Computed values

Formula; Space group; Case; Method; Density of states N(E) averaged over approximately E_F ± 0.4 eV [states/eV per atom]
ordered TiGe₀.₅Si₁.₅; C222; Ga-for-Si substitution (Ga_Si) (site 1 of 3), 16.7% Ga doping; MS2; 0.426
TaNb2CN2; P-6m2; neutral Nb vacancy, under +1.5% of biaxial strain in the (0001) plane (on the ordered crystal's own axes), 24-atom cell; optB88-vdW; 0.332
In4NSb3; Amm2; -; PBE; 0.303
VN; P6₃/mmc; S-for-N substitution (S_N), 5.56% S doping; PBEsol; 0.471
W₂NbS₆; -; neutral S vacancy (V_S) (next to 2 Nb and 1 W) in a sheet, 27-atom host supercell; r2SCAN; 0.390
Ni₂B; I4/mcm; neutral antisite B on the Ni sublattice (B_Ni), 24-atom host supercell; PBEsol; 0.515
WTi3Si3Ge; Pm; neutral Ge-on-W antisite, 32-atom cell; PBE; 0.575
HfZr5N6; C2/m; C substituting for N (next to 6 Zr), 16.7% C; PBEsol; 0.294